Relaxed structures from a DFT study of the reaction HCOOH* → HCO* + OH* on Mo(321) precovered with 9.0 CO per nm²

They can include metastable forms and reference structures, such as a clean host or a free molecule. Learned potentials proposed many of the starting structures, and made any amorphous part.

A slab (C10Mo66O10), relaxed in rev-vdW-DF2 with the first 30 atoms held:
86
Lattice="9.9571 0 0 -1.9914 11.1768 0 0 0 25" pbc="T T F"
Mo 0 0 6
Mo 7.966 1.863 6
Mo 5.974 3.726 6
Mo 3.983 5.588 6
Mo 1.991 7.451 6
Mo 0 9.314 6
Mo 2.987 0.532 6.841
Mo 0.996 2.395 6.841
Mo 8.961 4.258 6.841
Mo 6.97 6.121 6.841
Mo 4.978 7.983 6.841
Mo 2.987 9.846 6.841
Mo 5.974 1.065 7.683
Mo 3.983 2.927 7.683
Mo 1.991 4.79 7.683
Mo 0 6.653 7.683
Mo 7.966 8.516 7.683
Mo 5.974 10.379 7.683
Mo 8.961 1.597 8.525
Mo 6.97 3.46 8.525
Mo 4.978 5.322 8.525
Mo 2.987 7.185 8.525
Mo 0.996 9.048 8.525
Mo -0.996 10.911 8.525
Mo 3.983 0.266 9.366
Mo 1.991 2.129 9.366
Mo 0 3.992 9.366
Mo 7.966 5.854 9.366
Mo 5.974 7.717 9.366
Mo 3.983 9.58 9.366
Mo 6.97 0.782 10.187
Mo 4.992 2.669 10.178
Mo 2.98 4.523 10.219
Mo 0.992 6.383 10.189
Mo -0.992 8.252 10.225
Mo 6.986 10.105 10.195
Mo 0.014 1.325 10.999
Mo 6.007 5.054 11.025
Mo 8.007 3.195 11.081
Mo 4.017 6.886 11.081
Mo 2.021 8.769 11.069
Mo 0.032 10.621 11.086
Mo 4.977 0.002 11.895
Mo 2.997 1.859 11.884
Mo 1.028 3.74 11.921
Mo -0.983 5.584 11.874
Mo 6.999 7.448 11.934
Mo 4.96 9.293 11.864
Mo 6.016 2.321 12.626
Mo 8.005 0.413 12.714
Mo 4.026 4.169 12.71
Mo 0.059 7.857 12.726
Mo 7.999 9.84 12.723
Mo 2.018 6.124 12.779
Mo 1.05 1.132 13.513
Mo 8.894 2.788 13.531
Mo 2.958 8.581 13.526
Mo 4.945 6.582 13.569
Mo 0.966 10.296 13.557
Mo 6.897 4.809 13.662
Mo 5.758 9.012 14.342
Mo 3.825 11.112 14.34
Mo 3.944 1.715 14.412
Mo -0.167 5.206 14.38
C 3.282 5.543 14.442
C -0.613 9.137 14.396
C 7.524 1.56 14.547
C 5.5 3.489 14.459
Mo 1.976 3.725 14.508
Mo 7.887 7.513 14.544
C 1.788 1.524 15.273
C 7.023 5.659 15.442
O 6.96 1.223 15.621
O 5.052 3.084 15.566
O 3.08 5.061 15.629
C 4.243 8.547 15.585
O -0.929 8.803 15.621
C -0.624 3.907 15.876
C 6.568 10.048 15.918
C 0.486 6.308 15.978
O 2.518 2.108 16.127
O 7.113 6.352 16.43
O 3.413 8.287 16.39
O 9.147 3.292 16.847
O 6.982 10.602 16.836
O 0.874 6.815 16.934
